At the r²SCAN with spin–orbit coupling level, electrons in CaBi2 (space group Cmcm) (remark: The undoped crystal's own electrons and holes change the coefficient by 10 μV/K or more up to 10²¹ per cm³ at 300 K, up to 10²¹ at 600 K and up to 10²¹ at 900 K, and the second set's often at heavier doping and lower temperature too. Those values hang on the overlap, and on giving electrons and holes the same relaxation time. r2SCAN can close a real gap) shows an absolute Seebeck coefficient S(T = 300 K) at doping level N = 1e+18 cm⁻³ of -20 μV/K, an absolute Seebeck coefficient S(T = 300 K) at doping level N = 1e+19 cm⁻³ of -20 μV/K, an absolute Seebeck coefficient S(T = 300 K) at doping level N = 1e+20 cm⁻³ of -20 μV/K and an absolute Seebeck coefficient S(T = 300 K) at doping level N = 1e+21 cm⁻³ of -11 μV/K.
According to r²SCAN with spin–orbit coupling, BaInAsO (space group Pmc21) (remark: The undoped crystal's own electrons and holes change the coefficient by 10 μV/K or more up to 10¹⁸ per cm³ at 600 K and up to 10¹⁹ at 900 K, and the second set's often at heavier doping and lower temperature too. Those values hang on the gap, and on giving electrons and holes the same relaxation time. r2SCAN usually makes a gap too narrow. HSE06 gives these bands a gap of 1.08 eV) has an intrinsic electrical conductivity in the a direction divided by the relaxation time at 600 K of 0.014 ×10¹⁸ per Ω m s, an intrinsic electrical conductivity in the a direction divided by the relaxation time at 900 K of 0.22 ×10¹⁸ per Ω m s, a conductivity-to-relaxation-time ratio (undoped, b direction, 600 K) of 0.0040 ×10¹⁸ per Ω m s, a conductivity-to-relaxation-time ratio (undoped, b direction, 900 K) of 0.057 ×10¹⁸ per Ω m s, a c-axis electrical conductivity per relaxation time σ/τ of the undoped material at 600 K of 0.0099 ×10¹⁸ per Ω m s and a c-axis electrical conductivity per relaxation time σ/τ of the undoped material at 900 K of 0.15 ×10¹⁸ per Ω m s.
According to r2SCAN, antifluorite lithium selenide (T/K = 300) has a median phonon MFP for thermal transport of 35 nm, a median vg (heat carriers) of 2.8 km s⁻¹ and a median phonon scattering time for heat-carrying modes of 12 ps.
At the HSE06 with spin–orbit coupling level, conduction-band electrons in zinc orthovanadate (Zn3V2O8) (space group No. 64) shows an absolute Seebeck coefficient S(T = 900 K) at doping level N = 1e+18 cm⁻³ of -837 μV/K, an absolute Seebeck coefficient S(T = 900 K) at doping level N = 1e+19 cm⁻³ of -638 μV/K, an absolute Seebeck coefficient S(T = 900 K) at doping level N = 1e+20 cm⁻³ of -440 μV/K and an absolute Seebeck coefficient S(T = 900 K) at doping level N = 1e+21 cm⁻³ of -243 μV/K.
At the r2SCAN level, Sr3Ga2N4 (space group No. 52) (T/K = 300) shows a phonon thermal conductivity (κph) of 2.7 W/(m·K), a κ_lat without phonon-isotope scattering of 2.7 W/(m·K), a phonon thermal conductivity κph in grains of size 100 nm of 2.1 W/(m·K), a lattice component of thermal diffusivity of 1.2 mm²/s, a constant-volume heat capacity of 2.14 MJ/(m³ K) and a mode-heat-capacity-weighted average anharmonic linewidth as a percentage of frequency of 2.4.
At the HSE06 with spin–orbit coupling level, holes in Ca3HfZr2N6 (space group C2/m) shows a maximum power factor divided by relaxation time at 300 K of 5.7 ×10¹⁰ W/(m K² s), a maximum power factor divided by relaxation time at 600 K of 17 ×10¹⁰ W/(m K² s) and a maximum power factor divided by relaxation time at 900 K of 36 ×10¹⁰ W/(m K² s).
According to r²SCAN+rVV10, KPrTe2 (space group No. 166) has a Pr–Te nearest-neighbor distance of 3.21 Å and a K–Te nearest-neighbor distance of 3.50 Å.
At the r2SCAN level, LaOs2Si2 (space group No. 139) shows an electron-phonon resistivity at 300 K of 19 μΩ-cm.